monoclinic Sn<sub>2</sub>ReWS<sub>6</sub>Se<sub>2</sub> (Cm, monoclinic) was studied in r2SCAN+D3(BJ), where its mean separation ⟨d⟩ between tungsten and its 6 closest neighbors equals 2.454 angstrom and its mean separation ⟨d⟩ between rhenium and its 6 closest neighbors equals 2.435 angstrom.